At the BEEF-vdW, on RPBE's structures level, the (101) Pt3Ge surface [I4/mcm] shows a ΔE_ads of O* (DFT, BEEF-vdW) of 1.26 eV, a BEEF-vdW adsorption energy of CO of -1.53 eV and a BEEF-vdW adsorption energy difference E_ads(O) − E_ads(CO) of 2.79 eV. At the BEEF-vdW, on RPBE's structures level, the (001) surface of Ti3Tc2Ag [P4/mmm] shows a ΔE_ads of O* (DFT, BEEF-vdW) of -2.53 eV, a BEEF-vdW adsorption energy of OOH of 3.43 eV and a BEEF-vdW adsorption energy difference E_ads(O) − E_ads(OOH) of -5.96 eV. According to BEEF-vdW, on RPBE's structures, the (100) A15 Zr3Sn surface has a ΔE_ads of O* (DFT, BEEF-vdW) of -3.35 eV. At the BEEF-vdW, on RPBE's structures level, the (110) Fe11Si5 surface [Pm-3m] shows a ΔE_ads of O* (DFT, BEEF-vdW) of -0.76 eV. According to BEEF-vdW, on RPBE's structures, the (100) ScRhSb surface [F-43m] has a ΔE_ads of O* (DFT, BEEF-vdW) of -1.15 eV. At the BEEF-vdW, on RPBE's structures level, the (001) surface of MoSi2-type FeAl2 [I4/mmm] shows a ΔE_ads of O* (DFT, BEEF-vdW) of -1.70 eV. At the BEEF-vdW, on RPBE's structures level, the (10-11) C40 niobium disilicide surface [P6222] shows a ΔE_ads of O* (DFT, BEEF-vdW) of -0.96 eV. At the BEEF-vdW, on RPBE's structures level, the (031) Sc3Se surface [Pnma] (slab: large) shows a ΔE_ads of O* (DFT, BEEF-vdW) of -4.05 eV. At the BEEF-vdW, on RPBE's structures level, the (131) TaGa2 surface [Cmcm] shows a ΔE_ads of O* (DFT, BEEF-vdW) of -1.41 eV. According to BEEF-vdW, on RPBE's structures, the (01-11) facet of silver subfluoride (Ag2F) (remark: relaxed again to a volume 11% larger than its try's) has a ΔE_ads of O* (DFT, BEEF-vdW) of 2.28 eV, a BEEF-vdW adsorption energy of OOH of 3.94 eV and a BEEF-vdW adsorption energy difference E_ads(O) − E_ads(OOH) of -1.65 eV. According to BEEF-vdW, on RPBE's structures, the (111) L12 ScPd3 surface [Pm-3m] has a ΔE_ads of O* (DFT, BEEF-vdW) of -0.12 eV, a BEEF-vdW adsorption energy of OOH of 2.55 eV and a BEEF-vdW adsorption energy difference E_ads(O) − E_ads(OOH) of -2.67 eV. According to BEEF-vdW, on RPBE's structures, the (001) ZrCd surface [P4/nmm] has a ΔE_ads of O* (DFT, BEEF-vdW) of -0.07 eV. At the BEEF-vdW, on RPBE's structures level, the (211) tetragonal diiron boride surface shows a ΔE_ads of O* (DFT, BEEF-vdW) of -0.87 eV. According to BEEF-vdW, on RPBE's structures, the (112) Pd6ZnBi surface [P4/mmm] has a ΔE_ads of O* (DFT, BEEF-vdW) of 1.42 eV, a BEEF-vdW adsorption energy of CO of -1.55 eV and a BEEF-vdW adsorption energy difference E_ads(O) − E_ads(CO) of 2.97 eV. According to BEEF-vdW, on RPBE's structures, the (10-14) YNbN2 surface [R-3m] (slab: large) has a ΔE_ads of O* (DFT, BEEF-vdW) of -1.06 eV.